DFT-LDA predicts that Si3C in #115 (+2.4% biaxial strain in the (001) plane) has a density of states within about 0.2 eV of the Fermi energy of 0.097 states/eV per atom and an average in-plane stress (tensile positive) of 5.045 GPa.
DFT (PBE) predicts that ordered HgS0.25Te0.75 in #115 (remark: doubtful) has a C44 of 16.44 GPa, a Hill-averaged Poisson ratio of 0.358, an isotropic aggregate VP of 2.670 km/s, a transverse wave speed cT in a polycrystalline solid of 1.255 km/s and a Debye temperature (elastic) of 129.6 K.
WC gives ZrGe3O8 in Pmmm (remark: doubtful: it includes the strain energy of another functional's geometry) a heat of formation of -2.1 eV/atom.
PET-OMat-S (machine-learned potential) gives NbInBi in #9 a B0 of 76 GPa.
DFT (PBE) predicts that ordered GaP0.5As0.25Sb0.25 in #82 (+1.6% biaxial strain in the (110) plane) has a me* of 0.06 m_e.
GFN1-xTB (tight binding) predicts that CSi5N8 in #216 has a hole conductivity effective mass (directional harmonic mean) of 0.954 m_e, a Hill shear modulus of 203.6 GPa, a modulus of elasticity (Hill average) of 490.4 GPa, a C11 of 530.1 GPa and a C12 of 149.3 GPa.
DFT (PBE) predicts that Zn2HfSnO6 in R3 (-0.5% uniaxial strain along [0001]) has an average strain perpendicular to the loading direction of 0.121 %.
PBE0@PBE gives AlBN2 in #156 a calculated direct gap Eg,dir of 7.189 eV.
DFT (PBEsol) gives NbTa2 in #164 (remark: without LO-TO splitting) a highest Γ-point phonon frequency of 203 cm^-1.
r2SCAN meta-GGA predicts that 4H-carborundum in #186 (started as P63mc (form 1)) has a heat of formation of -0.4 eV/atom. Experiment gives SiC (P63mc) a formation enthalpy of -66.6 kJ/mol (4H).
DFT (PBE) predicts that Hf3SnO8 in #25 (+1% uniaxial strain along [100]) has a strain-induced change in total energy of 0.586 meV/atom and a σ (uniaxial, tension positive) of 1.727 GPa.
DFT (PBEsol) predicts that ordered BeZnSe0.5S0.5Te in #156 has a hole conductivity effective mass (directional harmonic mean) of 0.296 m_e.